Simulation summary

Crystal; Symmetry; Theory; Remark; m_h* (harmonic average over directions) [m0]
OsCuC5N6O; I4mm; LAK; doubtful; 4.037